formula	case	method	remark	highest occupied level of the slab (before the step, relative to vacuum) [eV]	lowest unoccupied level of the slab (before the step, relative to vacuum) [eV]
Si(100)(2×1) with two F atoms per dimer (one on each Si)	etch step (*Si)SiF3 + Cl2(g) → *SiCl + SiClF3(g) (Cl2 breaking the last Si-Si back bond; once the site has reacted with 2 F2), supercell cross-section 1.18 nm²	r²SCAN+rVV10	its k-points omit Γ, so the gap may be too wide	-6.88	-5.26